Computed values

Crystal & Case & Theory & Theoretical bandgap [eV] & experiment \\
\hline
zinc-blende magnesium selenide & +2.25% biaxial strain in the (111) plane, other dimensions held & DD-r2SCANH & 4.16 & unstrained MgSe (zinc blende, F-43m): band gap = 4.05 eV (300 K) \\